O⁺ fragment ion production via e⁻ + B(O)H → BH + O⁺ + 2e⁻ in the gas phase by PBE0-D3(BJ)//ωB97X-D3(BJ) (remark: not checked against measurements) => reaction threshold energy from thermochemistry at 0 K 23.44 eV
TiN(111) covered by a complete O layer continuing the N sublattice, with H on one third of the O atoms, WF6 adsorbed, surface cell area 0.93 nm², p = 10 Pa by transition-state theory on rev-vdW-DF2//r2SCAN+rVV10 (remark: not checked against measurements; crowded by its periodic images; the adsorbed molecule is an ion) => log10 θ$_{eq}$ of the intact molecule at 250 °C, neglecting reactions -4.7
C (Fd-3m), interstitial H, in its lowest form at each charge by HSEsol => acceptor ionization energy (0/-1) 3.90 eV, pressure coefficient of ε(0/-1) − E$_{V}$ 3 meV/GPa, pressure coefficient of the depth of the (0/-1) charge transition level below the conduction band edge 3 meV/GPa
cubic indium sesquioxide, indium vacancies, In position of site symmetry C2, defect charge -3, electron-phonon scattering not included by PBEsol (partly with r2SCAN force constants) + T-matrix and Boltzmann transport (remark: the same calculation in r2SCAN missed its lab check on dopants that give free carriers; the defect's scattering is probably a little low; the change in the bonds probably reaches beyond the atoms calculated; a lower structure may have been missed; this charge state may not be the stable one) => n$_{defect}$ for a 10% reduction in κ$_{L}$ at 300 K 2.8e+19 per cm³, n$_{defect}$ for a 50% reduction in κ$_{L}$ at 300 K 4.5e+20 per cm³